First-principles data

SCAN gives L10 MnPd (P4/mmm) a N(E) within ~0.4 eV of EF of 0.338 states/eV per atom and a largest on-site spin moment of 4.123 Bohr magnetons. Measurements on MnPd (CuAuI type, P4/mmm) find an ordered moment of 4.4 μB (for Mn, 298 K, neutron diffraction).
LDA predicts that SnGa2O4 (Ama2) (+2.25% [001]/[100] shear strain) has a total energy per atom referenced to zero strain of 0.855 meV/atom and a shearing stress of 0.844 GPa.